- hydroxylated monoclinic HfO2(-111), with 2.3 terminal OH and 2.3 bridging OH per nm², C atom (in C4H10Ga; bonded to 3 H and C; 1.4 Å above the adsorbate-free surface's top heavy atom) of the adsorbed product of the step O-H* + GaEt3 → O-GaEt2* + C2H6, coverage 0.76 per nm²: r2SCAN+rVV10 (remark: the product may have lower forms) shortest C-H bond distance 1.09 angstrom, distance from C to its farthest bonded H neighbor 1.10 angstrom, d(C–C) 1.53 angstrom
- HI adsorbed on Ir(111) precovered with 3.1 acac per nm², 1.61 nm² cell, acac: acetylacetonate: rev-vdW-DF2 (remark: the layer has a lower arrangement that the search missed; the search may have missed a lower arrangement of the layer) intra-adsorbate I–H bond length 1.63 angstrom
- monoclinic ZrO2 [P21/c], Pt on Zr's site, net spin 1 μB at charge +1 and 0 μB at charge 0: DD-r2SCAN (remark: such values missed their lab check) photoluminescence linewidth at 0 K for recombination of a conduction-band electron with the defect in charge state +1 0.52 eV
- CH3CH2OH(ads) → CH3CH2O(ads) + H(ads) on Mo(110) at an I precoverage of 5.3 nm⁻², simulation cell of 1.12 nm² in the surface plane: RPBE//rev-vdW-DF2 (remark: the layer rearranges into a higher form than its reference, and a lower one may exist) reverse activation barrier from the separately adsorbed products 1.13 eV, E_TS(covered) − E_TS(clean), both relative to the gas phase 0.57 eV
- α-Al2O3 [R-3c], interstitial Co, charge 0, spin 1/2, about C1 symmetry, nucleus: O with 4 Al at 1.89 to 2.00 Å and 1 Co at 2.24 Å, 2.24 Å from the atom with the most spin: DD-PBE0 on HSE06 geometries (remark: this charge is never the stable one) Fermi contact hyperfine coupling a_iso of ¹⁷O -31.2 MHz, anisotropic part b of the ¹⁷O hyperfine interaction (A∥ = a_iso + 2b) -4.35 MHz, oxygen-17 quadrupole coupling constant (QCC) 2.05 MHz, spin-up minus spin-down electron count in the atom's Voronoi cell 0.021 electrons
- a shorted capacitor of polar (Pca21) Hf0.5Zr0.5O2 (001) between Ta-ended TaN(111) electrodes, 8 cation planes thick, ordered alloy, rock-salt TaN strained to fit the film, abrupt single-domain model, polarization counted from cubic fluorite, with 1/2 O added for each outermost cation at its top interface, polarized toward the top interface, planes counted from the interface that the polarization points away from: r2SCAN+rVV10 (remark: not checked against measurements; an electrode reconstructed) polar cation–anion offset (out of plane, cation plane no. 8) 0.27 angstrom
- amorphous HfO2 on monolayer WSe2, O atom (bonded to 1 H at 0.96 Å and 2 Hf at 2.13 to 2.14 Å; 3.3 Å from the defect's centre; 1.5 Å into the amorphous HfO2 from the interface) at interstitial H (charge +1; 1.7 Å into the amorphous HfO2 from the interface) in a stack: HSE06 ΔSCF on HSE06+D3(BJ) geometries (remark: atoms' shifts narrowly missed their lab check; one small model of the interface; includes a wider rearrangement of the stack) O 1s CLS vs. the same atom with the defect absent 0.32 eV
- amorphous 1:3:6 indium-gallium-zinc oxide, O atom (neighbours Zn at 1.89 Å (which has 4 O), Zn at 1.90 Å (4 O), Zn at 2.05 Å (4 O), Zn at 2.05 Å (4 O)), pristine structure from quench run 7, 1 eV line broadening, absolute energy scale set by the measured peak of ZnO: LAK with a full core hole on r2SCAN geometries (remark: not checked against measurements; a learned potential made the glass) O K-edge absorption cross section at the 1st of 3 peaks 1.03 Mb, X-ray absorption cross-section σ at the 2nd of 3 O K-edge peaks 0.84 Mb, absolute height of the 3rd of 3 oxygen K-edge absorption peaks 0.57 Mb
- amorphous In-Ga oxide (In:Ga = 2:1), Ga atom (neighbours O at 1.83, 1.84 and 1.88 Å; H at 1.60 Å; nearest metal Ga at 3.10 Å; 1.6 Å from the defect) at an O vacancy holding one H (charge 0; as H on metal; the missing O was bonded to 2 In and 2 Ga; nearest metals Ga at 1.9 Å, Ga at 2.1 Å, In at 2.2 Å, In at 2.6 Å and Ga at 3.4 Å): LAK on r2SCAN geometries (remark: not checked against measurements; a learned potential made the glass; the structure isn't a minimum in HSE06; it may ionize in a larger cell; the isotropic part lacks core polarization; this form is never the stable one in HSE06) ⁶⁹Ga Fermi-contact hyperfine constant 358 MHz, gallium-69 principal hyperfine value of least magnitude 342 MHz, ⁶⁹Ga hyperfine tensor eigenvalue of second-largest magnitude 342 MHz, principal ⁶⁹Ga hyperfine coupling constant of largest magnitude 388 MHz
- rutile germanium(IV) oxide, Ni_{Ge}, M_tot = 0 μ_B at q = 0, M_tot = 1 μ_B at q = -1: r2SCAN configuration coordinate displacement ΔQ for the 0/-1 transition 1.10 amu^½ Å, maximum atomic displacement between charge states 0 and -1 0.11 angstrom
- Cu (copper) [Fm-3m, no. 225], rhodium impurity atoms dissolved: PBEsol on r2SCAN geometries (remark: the same calculation in r2SCAN missed its lab check on differences between solutes) Q_vac (equilibrium, from the most stable site) 2.55 eV
- amorphous 2:1:3 indium-gallium-zinc oxide, In atom (bonded to 5 O at 2.07 to 2.25 Å), quenched structure 5, no defects: r2SCAN with semicore states (remark: such values missed their lab check, which had only other elements; a learned potential made the glass) ¹¹⁵In NMR quadrupolar coupling parameter C_Q 252 MHz
- Co_4 on clean RuAl(110), minimum-energy piled-up or vertical arrangement: PBEsol shortest Co-Co distance in the cluster 2.17 angstrom, d_min(Ru_surf) 2.33 angstrom, cluster net charge from Bader analysis -0.63 e, net spin magnetization of the cluster by Hirshfeld partitioning 6.6 μ_B, metal–support adhesion energy of the whole cluster, with the free cluster held in its adsorbed shape (positive if bound) 9.32 eV
- W2C (tungsten hemicarbide) [P-31m, no. 162], Fe_{C}, lowest-energy inequivalent site: RPBE on r2SCAN geometries (remark: not checked against measurements) solution energy of Fe relative to bulk Fe and diamond 3.44 eV
- amorphous In-Zn mixed oxide with a molar In-to-Zn ratio of 2:1, O atom (bonded to 2 In and 2 Zn; 2.64 Å from the defect) at interstitial H (charge -1; as H on metal; nearest metals Zn at 1.8 Å, In at 1.9 Å, Zn at 2.3 Å, Zn at 2.9 Å and In at 3.5 Å): r2SCAN (remark: not checked against measurements; a learned potential made the glass; usually not the lowest form at this charge; without the cell's charged background, about 0.2 eV higher per unit of positive charge; with the core hole its sign may differ) initial-state chemical shift of the O 1s binding energy from its mean in the defect-free film 0.38 eV, O 1s binding energy shift without final-state effects, relative to the same atom in the absence of the defect 0.05 eV
- Y replacing Hf in the TiN(001)/m-HfO2(010)/TiN(001) stack with 7.5 additional O per square nanometre, 3.1 angstrom from the electrode's outer atomic plane at interface no. 1, inside monoclinic HfO2, bonding partners 7 O, 9.4×10¹³ per square centimetre: PBEsol (remark: one site in one model; includes a wider rearrangement of the stack; only its sign was checked against measurements) Δφ_bn (positive if EWF rises) 0.12 eV
- F-substituted α-Ga2O3 (R-3c) ([F] = 1.3×10²¹ cm⁻³, 2.08% of O sites), periodic dopants in charge state q = 0, undoped lattice parameters from r2SCAN, w/o SOC: HSE06 on r2SCAN geometries (remark: this method missed its lab check) Fermi energy measured from the top of the valence band 5.758 eV, electron optical effective mass 0.414 m0, Drude plasma frequency 2.08 eV
- SiH4 on Si-terminated NiSi2(111) with a preadsorbed CH2CHCH2 density of 5.2 × 10¹⁴ cm⁻², simulation cell of 1.15 nm² in the surface plane: RPBE//rev-vdW-DF2 (remark: the same calculation in rev-vdW-DF2 missed its lab check on clean surfaces; the surface itself rearranges; the layer has a lower arrangement that the search missed; the search may have missed a lower arrangement of the layer) ΔE_ads (negative for stable adsorption) 0.11 eV, ΔE_ads relative to the clean surface (positive = weaker adsorption) 0.02 eV
- metathesis reaction W(CH3)6 + AlCl3 → W(CH3)5Cl + Al(CH3)Cl2 in the gas phase: ωB97X-D3(BJ) d(W–Cl) of the new bond in the first product 2.32 angstrom, Mayer's bond order for the new tungsten-chlorine bond in the first-listed product 1.06, q_Hirshfeld(W) in product 1 0.63 e, new Al–C bond length in the second product 1.93 angstrom, second-product Mayer bond order for the newly created Al–C bond 1.13, Hirshfeld charge at the Al center of the second product 0.56 e
- reaction TiCpCl3* → TiCpCl2* + Cl* on Al-terminated Al3Ti(110) precovered with 5.0 C2H5 per nm², simulation cell of 1.4 nm² in the surface plane: optB88-vdW//rev-vdW-DF2 (remark: the same calculation in rev-vdW-DF2 missed its lab check on clean surfaces' barriers; the program warned about an electronic state; the layer rearranges into a higher form than its reference, and a lower one may exist; it binds differently on the clean surface) E_TS(covered) − E_TS(clean), both relative to the gas phase 0.75 eV
- vacuum-separated Hf0.5Zr0.5O2 (100) slab containing 6 cation planes and constructed from the non-centrosymmetric orthorhombic structure (space group Pca2_1), polarization along c, layer-ordered Hf/Zr, 1×2 surface cell, clean faces, 2 Nd on Hf sites and 1 O vacancy per 51 Å², dopants in the surface cation layer on the side whose vacuum level was lower in the undoped film: r2SCAN+rVV10 (remark: not checked against measurements; the doped film is only metastable) neodymium dissolution energy (hexagonal Nd2O3 in, monoclinic HfO2 out) -0.212 eV per Nd, ΔE_vac(doped) − ΔE_vac(undoped), both taken as the originally higher-E_vac face minus the originally lower one 1.69 eV
- pristine (0001) facet of Ti, ordered monolayer of the phosphonic acid C4H11O3P (R-PO(OH)2 → RPO3H* + ½ H2, R = butyl), molecular coverage 4.49 nm⁻², 1 per periodic cell: optB88-vdW on rev-vdW-DF2 geometries (remark: this kind of calculation missed its lab check; r2SCAN+rVV10's magnetism here may be an artefact; such changes were mostly too negative; noisy by about 0.05 eV; without spin, though the layer may be magnetic) work function change upon coating -2.20 eV
- bare (100) surface of TiN, ordered monolayer of the alcohol C4H10O (R-OH → RO* + ½ H2, R = butyl), molecular coverage 3.74 nm⁻², 1 per periodic cell: rev-vdW-DF2 (remark: this kind of calculation missed its lab check; such changes were mostly too negative) work function change upon coating 0.01 eV
- shorted capacitor of tetragonal (P4mm) PbTiO3 (001) on SrO-ended SrRuO3(001) and under Ag(001), TiO2-ended film 17 cation planes thick, cubic perovskite SrRuO3 and fcc Ag in-plane matched to the film, abrupt single-domain, down-polarized state reached by spontaneous switching from up: r2SCAN+rVV10 (remark: not checked against measurements) mean bulk cation–anion polar displacement along the out-of-plane direction 0.41 angstrom
- amorphous 1:4:1 indium-gallium-zinc oxide, O atom (bonded to 3 Ga at 1.81 to 1.95 Å), quenched structure 7, no defects: LAK on r2SCAN geometries (remark: such values missed their lab check; a learned potential made the glass) ¹⁷O quadrupolar coupling constant C_Q 5.68 MHz
- C [Fd-3m], Si on C's site next to a vacancy of C, charge +1, spin 1/2, about C2h symmetry, nucleus: C with 4 C at 1.54 to 1.56 Å, 2.49 Å from the atom with the most spin, mean of 2 alike: PBEsol on HSE06 geometries carbon-13 contact hyperfine coupling 5.29 MHz, axial component b of the carbon-13 hyperfine tensor (A∥ = a + 2b) 2.03 MHz, spin-up minus spin-down electron count in the atom's Voronoi cell 0.014 electrons
- InN (indium mononitride), K_{In}: r2SCAN (remark: the spin is unsure; a lower state may be missing) N_unpaired (q = +3) 1
- scandium-doped HfO2 in the polar Pca2_1 phase, Sc on 6.25% of cation sites with compensating V_O on 1.56% of O sites, coherent with the (001) plane of the polar phase at 0% biaxial strain, in its own most stable orientation, one SQS supercell (Hf30Sc2O63): r2SCAN+rVV10 (remark: not checked against measurements) calculated energy gap (counting any defect levels) 3.89 eV
- ZnTe (zinc telluride), As_{Zn}, charge state +1, free-carrier scattering neglected, defect concentration 1 × 10²⁰ cm⁻³: PBEsol (partly with r2SCAN force constants) + T-matrix and Boltzmann transport (remark: the same calculation in r2SCAN missed its lab check on dopants that give free carriers; the defect's scattering is probably a little low; from a small supercell, whose images affect the defect strongly) average phonon-defect relaxation rate 1/τ at 0.5 THz, force-constant change only 0.65 ns⁻¹, average phonon-defect relaxation rate 1/τ at 1 THz, force-constant change only 37 ns⁻¹, average phonon-defect relaxation rate 1/τ at 1.5 THz, force-constant change only 47 ns⁻¹, average phonon-defect relaxation rate 1/τ at 2 THz, force-constant change only 29 ns⁻¹
- MgO (magnesium monoxide), Ga_{Mg}–V_{Mg}, charge 0, spin 1/2, about Cs symmetry, nucleus: O with 6 Mg at 2.08 to 2.14 Å, 2.93 Å from the atom with the most spin: PBEsol on HSE06 geometries (remark: HSE06, which gave the structure, may spread the hole too far) Fermi contact hyperfine coupling a_iso of ¹⁷O -1.70 MHz, anisotropic part b of the ¹⁷O hyperfine interaction (A∥ = a_iso + 2b) -7.02 MHz, oxygen-17 quadrupole coupling constant (QCC) -0.83 MHz, spin-up minus spin-down electron count in the atom's Voronoi cell 0.044 electrons
- orthorhombic antipolar HfO2 (space group No. 61, Pbca) containing scandium on 12.5% of its cation sites and charge-balancing oxygen vacancies on 3.12% of its O sites, coherent with the (001) plane of the polar phase at +2% biaxial strain, in its own most stable orientation, one SQS supercell (Hf28Sc4O62): r2SCAN (remark: not checked against measurements) shortest lattice parameter of the pseudocubic cell 4.949 angstrom, intermediate pseudo-cubic cell parameter 5.141 angstrom, long-axis lattice parameter of the pseudocubic cell 5.325 angstrom
- a shorted capacitor of polar (Pca21) HfO2 (111) between Re(0001) electrodes, 6 cation planes thick, hcp Re strained to fit the film, abrupt single-domain model, polarization counted from cubic fluorite, planes counted from the interface that the polarization points away from: r2SCAN+rVV10 (remark: not checked against measurements) avg. cation Bader charge, cation plane no. 1 2.57 e, avg. cation Bader charge, cation plane no. 2 2.66 e, avg. cation Bader charge, cation plane no. 3 2.66 e, avg. cation Bader charge, cation plane no. 4 2.66 e, avg. cation Bader charge, cation plane no. 5 2.66 e, avg. cation Bader charge, cation plane no. 6 2.51 e